Q: What does r2SCAN give for PtSrGe2 in Cmcm, orthorhombic?
A: The bulk elastic modulus is 83 GPa.